Simulation summary

* HfAu4 [I4/m], -0.5% uniaxial strain along [001]: GGA-PBEsol density of states within about 0.2 eV of the Fermi level 0.273 states/eV per atom, energy relative to the unstrained cell 0.058 meV/atom, uniaxial stress, positive in tension -0.212 GPa
* LiRuF6 [R-3, rhombohedral]: r²SCAN lowest optical phonon at the zone centre (negative if imaginary) 102.9 cm⁻¹
* Ga5AlP4As2 [P3m1], -1% uniaxial strain along [11-20]: GGA-PBEsol lowest optical phonon at the zone centre (negative if imaginary) 40.89 cm⁻¹
* CaScZn4 [F-43m, cubic]: PET-OMat-S (machine-learned potential) volume 18.5 Å³ per atom